* K2AgSnCl8 (P-1, #2): r2SCAN+rVV10 electron mass 3° off the [1−10] direction 10 m_e